{"formula": "hexagonal GaZnLa", "sg": "P6_3mc", "xc": "PET-MAD-S 1.6 (machine-learned potential)", "bulk modulus [GPa]": 59}
{"formula": "tetragonal Sn4AlLi3La2", "sg": "P-4m2", "xc": "DFT-r2SCAN", "V/N [Å³/atom]": 23.3}
{"formula": "Ga2S2Te", "sg": "I41md", "xc": "DFT-HSE06", "remark": "doubtful: the cell may not be fully relaxed", "V/N [Å³/atom]": 26.1}
{"formula": "HfTiRh6", "sg": "P4/mmm", "xc": "DFT-PBEsol", "V/N [Å³/atom]": 14.3}
{"formula": "tetragonal NiAu5As", "sg": "P4/mmm", "xc": "DFT-PBEsol", "remark": "doubtful", "modulus of rigidity (Hill average) [GPa]": 25.82, "polycrystalline Young's modulus (Hill) [GPa]": 72.96, "Hill-averaged Poisson ratio": 0.413, "longitudinal sound velocity v_l (polycrystalline) [km s⁻¹]": 3.361, "shear sound speed (polycrystalline) [km s⁻¹]": 1.296, "Θ_D (elastic) [K]": 169.3}
{"formula": "AlTa2W5", "sg": "Pm", "xc": "DFT-r2SCAN", "ΔE_f [eV atom⁻¹]": -0.02}
{"formula": "trigonal Zn2Mg4S3Te3", "sg": "P3m1", "case": "lattice fixed to that of Cd4Zn2S3Te3", "xc": "r²SCANh", "theoretical smallest direct gap [eV]": 2.368}
{"formula": "CrGeAl2", "sg": "I4/mmm", "case": "+5.4% shear strain between [100] and [001]", "xc": "DFT-PBEsol", "electronic DOS in a window of about ±0.4 eV centered on the Fermi energy [states/eV per atom]": 0.550, "maximum site-projected spin moment [μ_B]": 2.051, "strain energy per atom [meV atom⁻¹]": 6.567, "stress in shear [GPa]": 2.831}
{"formula": "tetragonal Pt3Fe2Mn5", "sg": "P4/mmm", "case": "lattice fixed to that of Mn5Fe2Ni3", "xc": "DFT-PBEsol", "mean NN distance [Å]": 2.417, "avg. NN distance at the Pt site (14 neighbors) [Å]": 2.664}
{"formula": "orthorhombic CuIrO4", "sg": "Cmmm", "xc": "revTPSS", "electronic DOS in a window of about ±0.2 eV centered on the Fermi energy [states/eV per atom]": 0.549, "near-E_F spin polarization [%]": 30.43, "maximum site-projected spin moment [μ_B]": 0.353}
{"formula": "monoclinic Al4SiO8", "sg": "C2/m", "case": "(001) in-plane biaxial strain of -3.6%", "xc": "DFT-PBEsol", "V/N [Å³/atom]": 9.1}
{"formula": "RhAu", "sg": "I41/amd", "xc": "DFT-r2SCAN", "D_calc [g/cm^3]": 15.81, "mean NN distance [Å]": 2.800, "a-axis length [Å]": 3.959, "cell length c [Å]": 8.034, "avg. NN distance at the Au site (12 neighbors) [Å]": 2.813}
{"formula": "cubic PbLa3B", "sg": "Pm-3m", "case": "lattice fixed to that of Tm3PbB", "xc": "DFT-PBEsol", "electronic DOS in a window of about ±0.2 eV centered on the Fermi energy [states/eV per atom]": 0.544}
{"formula": "rhombohedral Zn5CdSnO7", "sg": "R3m", "xc": "MACE-MPA-0 (machine-learned potential)", "ΔE_f [eV atom⁻¹]": -1.40}
{"formula": "hexagonal-diamond Ge", "sg": "P63/mmc", "xc": "DFT (LDA)", "frequency of the lowest Γ-point optical mode (negative values denote imaginary frequencies) [cm-1]": 47.57}
{"formula": "tetragonal XeF4 (xenon(IV) fluoride)", "sg": "I4/m", "case": "under 2 GPa pressure", "xc": "HSE06+D3", "V/N [Å³/atom]": 15.0}